formula & case & theory & remark & average initial-state O 1s BE shift vs. the same atoms in the defect-free cell [eV] \\
\hline
a-InGaZnO$_{4}$ (cooling rate 270 K/ps) & 11 non-hydroxyl O atoms (those within 4 Å of the defect) at interstitial H (charge -1; as a hydroxyl; nearest metals In at 2.6 Å, In at 2.7 Å, Ga at 2.8 Å, In at 2.8 Å and In at 3.0 Å) & r2SCAN & not checked against measurements; a learned potential made the glass; metals trap two of the electrons, and in HSE06 such forms are almost never as stable as charge +1; includes a lasting rearrangement of the glass; without the cell's charged background, about 0.2 eV higher per unit of positive charge & 0.04 \\